DFT results

We ran PBEsol+D3(BJ) on Mg3Zn2SSe4 (C2) (remark: doubtful: it includes the strain energy of another functional's geometry) and found that its energy of mixing from Zn5SSe4 and Mg5SSe4 in the I-4 structure is 14.08 meV/atom.